Computed values

CaCl8Co2Cs (P-1, #2) by r2SCAN+U+rVV10 -> electron effective mass m* 26.00 mₑ
BNd3O9W (P63, #173) by r²SCAN -> electron effective mass m* 3.30 mₑ
C11H7BF9N3 (P21, #4) by r2SCAN+rVV10 -> electron effective mass m* 24.00 mₑ
Na4S8ScY3 (R-3m, #166) by r²SCAN -> electron effective mass m* 0.80 mₑ
Na3TlIn2Br6 (C2/m) by r2SCAN+rVV10 -> electron effective mass m* 0.57 mₑ
Na2Al2Se3 (C2/m) by r²SCAN -> electron effective mass m* 0.47 mₑ
SrGeO3 (C2/c) by r²SCAN -> electron effective mass m* 0.43 mₑ
AgMgGaF6 (P-31c) by r²SCAN -> electron effective mass m* 0.54 mₑ